Q: What does G₀W₀@r2SCAN + r2SCAN relaxation energies give for an interstitial Pd atom in BN (F-43m, No. 216) (remark: a lower state may be missing; not converged with the cell's size; less sure for a partly filled d or f shell; an unsure finite-size correction; the host's gap may be too narrow; not checked against measurements)?
A: The (2+/0) charge transition level above the VBM is 2.67 eV.

Task: estimate the HSE06 result for a defect pair of a Li-on-Mg substitution and a N-on-O substitution in MgO (charge 0, spin 1, about C2v symmetry, nucleus: O with 6 Mg at 2.09 to 2.11 Å, 3.01 Å from the atom with the most spin, mean of 2 alike).
Answer: Fermi contact hyperfine coupling a_iso of ¹⁷O 1.32 MHz, anisotropic ¹⁷O hyperfine coupling constant b (A∥ = a + 2b) -0.14 MHz, ¹⁷O quadrupole coupling constant -0.30 MHz, quadrupolar asymmetry parameter η_Q 0.88, integrated spin magnetization in the atom's Voronoi volume -0.003 electrons and PAW-sphere p spin population of the atom -0.002 electrons

Q: What does r2SCAN on r2SCAN+rVV10 geometries give for a surface Ta atom (bonded to H and 10 Ta, and to O of the adsorbate; 0.1 Å above the adsorbate-free surface's top heavy atom) beside reacted OH (split into O (on Ta) and H (on Ta)) on pristine Ta(110) (areal coverage of 0.81 per square nanometer) (remark: other products may be lower)?
A: The ground-state Bader charge of Ta is 0.56 e and the net Bader charge of the core-ionized tantalum atom, core-hole charge included is -0.13 e.

Q: What does B3LYP-D4/C-PCM with no outer waters give for aqueous [Ge(C2H5NO2)(OH)(H2O)]⁺ (trigonal pyramidal, singlet, ligand bound by 1 carboxyl O, protonated at amine N; ligand, in any protonation state: glycinate)?
A: The O–H bond length for the most positively charged H is 0.974 angstrom, the ZPE is 318.3 kJ/mol and the Ge coordination number is 3.

Q: What does G0W0@ωB97X-D3(BJ)//ωB97X-D3(BJ) give for gaseous GaEtCl2 (name: dichloro(ethyl)gallium) (remark: not checked against measurements)?
A: The ionisation energy of occupied level 8, counted from the highest, degenerate levels grouped is 14.8 eV, the ionisation energy of occupied level 9, counted from the highest, degenerate levels grouped is 15.9 eV, the ionisation energy of occupied level 10, counted from the highest, degenerate levels grouped is 20.9 eV, the ionisation energy of occupied level 11, counted from the highest, degenerate levels grouped is 24.4 eV, the ionisation energy of occupied level 12, counted from the highest, degenerate levels grouped is 24.6 eV and the ionisation energy of occupied level 13, counted from the highest, degenerate levels grouped is 25.0 eV.

Q: What does TASK on r2SCAN+rVV10 geometries give for wurtzite AlN(0001) sandwiched between short-circuited Ru(0001) electrodes (8 cation planes thick, hcp Ru strained to fit the film, abrupt single-domain model, with 1/3 H added for each outermost cation at its top interface) (remark: not checked against measurements; sensitive to the k-mesh; such voltages were far off in lab checks, mostly with the wrong sign)?
A: The V_bi at D = 0 (top electron barrier minus bottom) is 0.02 V.

Task: estimate the LAK on r2SCAN geometries result for an O atom (bonded to 2 Ga and 1 Zn; 2.98 Å from the defect) at interstitial H (charge -1; as a hydroxyl; nearest metals Ga at 2.3 Å, Ga at 2.3 Å, Zn at 3.0 Å, Ga at 3.0 Å and Ga at 3.1 Å) in amorphous Ga-Zn oxide (Ga:Zn = 5:1) (remark: such values missed their lab check; a learned potential made the glass; the structure isn't a minimum in HSE06; metals trap two of the electrons).
Answer: ¹⁷O NMR quadrupolar coupling parameter C_Q 5.60 MHz

Q: What does HSE06 on r2SCAN geometries give for an In atom (neighbours O at 2.12, 2.18, 2.19, 2.22, 2.29 and 2.54 Å; nearest metal Zn at 3.01 Å; 6.35 Å from the defect) at an O vacancy holding one H (charge 0; as H on metal; the missing O was bonded to 1 Ga and 2 Zn; nearest metals Zn at 1.6 Å, Zn at 2.0 Å, Ga at 2.3 Å, In at 3.1 Å and Ga at 3.4 Å) in In-Ga-Zn oxide (amorphous, 5:1:3 metal atomic ratio) (remark: not checked against measurements; a learned potential made the glass; it may ionize in a larger cell; this method's Ga and In couplings were 30 to 70% too small in two measured radicals; the isotropic part lacks core polarization; this form is never the stable one in HSE06)?
A: The ¹¹⁵In Fermi contact hyperfine coupling is 92.0 MHz, the principal hyperfine parameter A_ii of ¹¹⁵In (smallest in magnitude) is 89.0 MHz, the ¹¹⁵In HFCC (intermediate-magnitude principal component) is 90.0 MHz and the A_max(¹¹⁵In) (hyperfine principal value of largest magnitude) is 96.0 MHz.

Q: What does PBEsol give for the band of the Si-O stretch of O bonded to Hf and Si (mixed with the Hf-O stretch of O bonded to Hf and Si; motion of the slab's own bonds; one mode per cell) at the reacting site after the step O-HfCl3* + glycol → O-HfCl2(OCH2CH2OH)* + HCl (earlier: HfCl4 binds at O-H and loses Cl as HCl) on α-cristobalite SiO2(101) surface with 4.9 single silanol groups per nm² (slab model with a cell area of 1.6 nm²) (remark: another conformer than in r2SCAN+rVV10; the product may have lower forms)?
A: The average length of the stretching bonds is 1.626 angstrom.

Task: estimate the LDA on PBEsol geometries result for amorphous Ru54W36C10 (melt-quenched) (remark: a learned potential made the glass).
Answer: Fermi-level density of states 0.77 states/(eV atom)

Task: estimate the ωB97M-V/SMD//B3LYP-D4 result for the aqueous cleavage of the Ge-Si bond of GeH2(SiH3)-SiH3 (a cluster model of SiGe) by water (6 further explicit waters, in pure water, direct path with no adduct) (remark: this method missed its lab check).
Answer: ΔG(separated reactants → reactant complex) at 25 °C 19.1 kJ/mol, Gibbs energy with respect to the infinitely separated reactants of the intermediate with the bond cleaved and a new group attached to the centre at 25 °C 188.1 kJ/mol and G(product complex) − G(separated reactants) at 25 °C 27.9 kJ/mol

Task: estimate the HISS result for a defect pair of a Zn-on-Al substitution and an interstitial H atom in α-Al2O3 (μ_tot(q = +1) = 1 μB, μ_tot(q = 0) = 0 μB) (remark: such values missed their lab check).
Answer: classical (Franck-Condon) emission energy for radiative electron capture at charge +1 6.68 eV and E_abs for hole photoemission to the valence band from q = +1 (vertical) 2.76 eV

Q: What does ωB97X-D3(BJ) give for the prereaction complex for gas-phase formation of CuHBrCl from CuCl and HBr by oxidative addition (OA) (multiplicity = 1)?
A: The entropy difference ΔS vs. free reactants (298 K, 1 bar) is -114.3 J/(mol K) and the sum of Hirshfeld charges on the atoms of the first reactant is -0.22 e.

Q: What does HSE06 give for Mg on Ga's site next to Si on Ga's site in beta-Ga2O3 (C2/m) (charge +1, spin 1/2, on the Ga site with 4 O at a mean 1.84 Å and the Ga site with 6 O at a mean 2.00 Å, about C1 symmetry, nucleus: Ga with 4 O at 1.82 to 1.86 Å, 3.27 Å from the atom with the most spin) (remark: the isotropic part lacks core polarization)?
A: The smallest-magnitude principal value of the ⁶⁹Ga hyperfine tensor is -3.70 MHz, the ⁶⁹Ga principal hyperfine coupling constant (second largest in magnitude) is -4.72 MHz and the largest-magnitude principal value of the ⁶⁹Ga hyperfine tensor is -5.03 MHz.

Task: estimate the HISS result for O on N's site with added H near the interface of Si3N4 on the polar faces of GaN (1.4 Å deep in GaN, interface 1, Ga-face (0001) GaN/Si3N4) (remark: one site in one model; its depth differs with its charge; not checked against measurements).
Answer: energy of reaction for passivation, with the atomic chemical potential fixed by H2 molecules and E_F at the centre of the GaN band gap (negative if energy is released) -0.58 eV

Q: What does HSE06 give for Si_C near the 4H-SiC(1-100)/SiO2 interface (at a depth of 0.2 Å in amorphous SiO2 from interface 2, with 1 O and 3 Si nearest neighbors) (remark: one site in one model; its depth differs with its charge; this method missed its lab check; includes rebonding)?
A: The E_vert(+2 → +1) − E_V in 4H-SiC is 1.46 eV, the E_rel (q: +2 → +1, after the vertical transition) is 1.35 eV and the ΔQ = (Σ m_i ΔR_i²)^½ between charge states +2 and +1 is 6.1 amu^½ Å.